Q: What does r²SCAN give for Pd₇AuSe₂ (I4/mmm)?
A: The ⟨V_Bader⟩(Pd) is 16.7 Å³, the ⟨V_Bader⟩(Au) is 17.8 Å³ and the ⟨V_Bader⟩(Se) is 16.6 Å³.